formula & space group & functional & remark & result \\
\hline
ordered La$_3$Sn$_{0.5}$Ge$_{0.5}$ & #123 & r2SCAN meta-GGA & - & λ$_{dip}$ (reflectance) 460 nm; reflectance at the dip minimum 53 % \\
Na2MnScTe4 & P2/m & r2SCAN+rVV10 & - & mean Bader atomic volume of sodium 10.0 Å³; mean Bader atomic volume of manganese 13.5 Å³; mean Bader atomic volume of scandium 11.6 Å³; mean Bader atomic volume of tellurium 43.9 Å³ \\
CaMgAgGa$_2$ & #119 & r2SCAN meta-GGA & elastically unstable & ρ 4.93 g/cm³ \\
Cs$_4$(O$_2$)F$_3$ & #15 & r2SCAN+rVV10 shifted to the HSE06 gap & - & n$_b$(589 nm) 1.56; RI at 589 nm (20° from the c axis) 1.57; refractive index at 589 nm for light polarized at 41° to a 1.61 \\